MgZn7S7Se [P3m1, trigonal], point defect N_S (site 6 of 7), 1 in 21 by PBEsol (remark: doubtful) => total magnetization of the cell 0.228 Bohr magnetons, largest atomic spin magnetic moment 0.045 Bohr magnetons
CdZn3Se2Te2 [Amm2, orthorhombic], neutral point defect Va_Cd, 32-atom cell by PBEsol (remark: doubtful) => total magnetization of the cell 0.147 Bohr magnetons, largest atomic spin magnetic moment 0.031 Bohr magnetons
Sn3Si4Ge7 [R3, rhombohedral], neutral point defect Va_Ge (site 2 of 3), 28-atom cell by r2SCAN (remark: doubtful: a label or description may not fit the structure that was computed) => total magnetization of the cell 0.500 Bohr magnetons, largest atomic spin magnetic moment 0.208 Bohr magnetons
NaC [Immm, orthorhombic], point defect Mg_Na, 1 in 16 by HSE06 (remark: doubtful) => total magnetization of the cell 0.000 Bohr magnetons, largest atomic spin magnetic moment 0.000 Bohr magnetons
CrPtPd6 [P4/mmm, tetragonal], point defect Ag_Pt, 1 in 4 by rev-vdW-DF2 (remark: doubtful) => total magnetization of the cell 8.796 Bohr magnetons
4H-Ge, point defect Re_Ge (site 2 of 2), 1 in 32 by optB86b-vdW (remark: doubtful: the moment doesn't fit the electron count, so bands are partly filled on this k-mesh) => total magnetization of the cell 0.666 Bohr magnetons, largest atomic spin magnetic moment 0.425 Bohr magnetons
HfSn2S2Se4 [P3m1], N substituting for S (next to 3 Hf), 1 in 8 by r2SCAN+D3(BJ) (remark: doubtful: the moment doesn't fit the electron count, so bands are partly filled on this k-mesh) => total magnetization of the cell 0.556 Bohr magnetons, largest atomic spin magnetic moment 0.187 Bohr magnetons
β-As2Te3, point defect Cr_Te (3-fold site), 1 in 21 by rVV10 (remark: doubtful: the moment doesn't fit the electron count, so bands are partly filled on this k-mesh) => total magnetization of the cell 3.13 Bohr magnetons, largest atomic spin magnetic moment 3.112 Bohr magnetons
3R-CuInO2, point defect Ir_Cu, 1 in 13 by rMS-RPBEl => total magnetization of the cell 2.046 Bohr magnetons, largest atomic spin magnetic moment 1.516 Bohr magnetons
CoNiInSb [Pmma, orthorhombic], neutral point defect B_i, 32-atom cell by HSE03 (remark: doubtful) => total magnetization of the cell 10.95 Bohr magnetons
Cs2CuAuCl2Br4 [I4/mmm], neutral Br vacancy, 30-atom cell by PBEsol => total magnetization of the cell 1 Bohr magnetons, largest atomic spin magnetic moment 0.325 Bohr magnetons
CaMnGe2O7 [C2, monoclinic], neutral point defect Mn_Ge, 33-atom cell by PBEsol => total magnetization of the cell 12 Bohr magnetons, largest atomic spin magnetic moment 2.669 Bohr magnetons
CaCO3 [P-1, triclinic], neutral point defect Va_Ca, 30-atom cell by r2SCAN+D3(BJ) => total magnetization of the cell 2 Bohr magnetons, largest atomic spin magnetic moment 0.246 Bohr magnetons
Ba2LaRuO6 [P-1, triclinic], point defect Mn_Ru, 1 in 4 by r2SCAN+rVV10 (remark: not the ground state) => total magnetization of the cell 11 Bohr magnetons, largest atomic spin magnetic moment 2.697 Bohr magnetons
Re2SSe3 [P-1, triclinic], point defect P_Se (site 2 of 3), 1 in 18 by rVV10 => total magnetization of the cell 1 Bohr magnetons, largest atomic spin magnetic moment 0.347 Bohr magnetons
BaTa2O6 [P4/mmm, tetragonal], neutral point defect Va_O (6-fold site), 36-atom cell by AM05 (remark: doubtful: the moment doesn't fit the electron count, so bands are partly filled on this k-mesh) => total magnetization of the cell 1.242 Bohr magnetons, largest atomic spin magnetic moment 0.084 Bohr magnetons